First-principles data

A Ga atom (bonded to 4 O; 3.87 Å from the defect) at an O vacancy (charge 0; the missing O was bonded to 2 In and 1 Zn; nearest metals Zn at 1.6 Å, In at 1.9 Å, In at 1.9 Å, Ga at 3.3 Å and Zn at 3.6 Å) in a-InGaZnO₄ cooled at a rate of 3 × 10¹² K/s was studied in r²SCAN (remark: not checked against measurements; a learned potential made the glass; with the core hole its sign may differ), where its initial-state Ga 1s binding-energy shift (relative to its element's mean in the defect-free film) equals -0.55 eV and its initial-state Ga 1s binding-energy shift (relative to the same atom without the defect) equals 0.01 eV.